NiPt5Fe2 [I4/mmm], -3.6% biaxial strain in the (001) plane, other dimensions held; HISS (remark: doubtful: the run may have ended in a false, metastable or unconverged electronic or spin state); net magnetization: 1.38 μ_B/atom
As1 F6 Ni1 Rb1 [P3], using the RbNiSbF$_6$ cell parameters; PBEsol; net magnetization: 0.22 μ_B/atom
Mn1 Te4 Ti1 [P$\bar{3}$m1]; HISS; net magnetization: 0.52 μ_B/atom
Ni3Ga [Pm-3m]; AM05; net magnetization: 0.18 μ_B/atom; vs experiment: Ni3Ga (Pm-3m): saturation moment per atom = 0.029 μB (doped with 0.1 at.% Fe; printed per Fe atom, magnetization)